Computed values

compound, space group, theory, result
Cu(SeO2)2(AsF6)2, C2, r2SCAN, energy separation to the next valence band of the same spin 0.24 eV; energy separation between the spin-up and spin-down valence-band maxima 0.28 eV
AgCoIO6, C2, r2SCAN, energy separation to the next valence band of the same spin 0.00 eV
RhSr₂O₃, No. 71, r2SCAN, energy separation to the next valence band of the same spin 0.02 eV
gamma-LiFeO2, I41/amd, r²SCAN+U, energy separation to the next valence band of the same spin 0.00 eV
Cr₃Tl₂NaF₁₂, No. 12, r²SCAN+U, energy separation to the next valence band of the same spin 0.00 eV
CoLaB₃O₇, No. 67, r²SCAN+U, energy separation to the next valence band of the same spin 0.03 eV
Ba2N2Te, C2/m, r²SCAN+rVV10, energy separation to the next valence band of the same spin 0.06 eV
CsFePO₄·6H₂O, No. 1, r²SCAN+U, energy separation to the next valence band of the same spin 1.92 eV; energy separation between the spin-up and spin-down valence-band maxima 1.46 eV